Simulation summary

1. AlGaAsSb (R3m), uniaxial [0001] strain of +2%, laterally clamped: DFT (LDA) strain energy per atom 3.681 meV/atom, uniaxial stress (+ tensile, − compressive) 2.438 GPa
2. YSc2N3 (Cmcm): DFT-r2SCAN effective mass of electrons 0.40 m_0